Computed values

When the Ge recoil in ordered Si₀.₅Ge₀.₅ in F4̄3m (E_recoil = 24.8 eV, single run, T = 0 K, N = 144 atoms, CN = 4 (Si), PKA direction [0.75 0.4 1], 54° off the PKA→Si bond vector, impact parameter b = 1.3 Å to Ge 3.7 Å ahead) is calculated with r²SCAN molecular dynamics, the elapsed time t at peak PE is 120.8 fs, the PKA displacement magnitude Δr at maximum E_pot is 5.81 Å, the Ge–Ge distance of closest approach in the simulation cell is 1.97 Å, the closest approach between any germanium atom and any silicon atom in the cell is 1.91 Å and the Si–Si distance of closest approach in the simulation cell is 2.13 Å.
When the etch step (*O)2SiF2 + CHF3(g) → (*O)SiF3 + *OCHF2 (CHF3 breaking the Si-O back bond; once the site has reacted with 1 HF) on α-cristobalite SiO2(101) with 4.9 F per nm² (1.63 nm² cell) is calculated with transition-state theory on HSE06-D3(BJ)//r²SCAN+rVV10 with a ωB97M-V cluster correction (remark: r2SCAN+rVV10 missed its lab check on barriers), the log10 of the forward rate per vacant site (s⁻¹) from the gas at a reactant partial pressure of 1 Torr and 25 °C is -43.6, the log10 of the forward rate per vacant site (s⁻¹) from the gas at a reactant partial pressure of 1 Torr and 250 °C is -24.3, the log10 of the forward rate per vacant site (s⁻¹) from the gas at a reactant partial pressure of 1 Torr and 600 °C is -13.8, the decadic logarithm of the barrier-crossing rate constant in s⁻¹ from the adsorbed state at 25 °C is -35.8 and the decadic logarithm of the barrier-crossing rate constant in s⁻¹ from the adsorbed state at 250 °C is -15.5.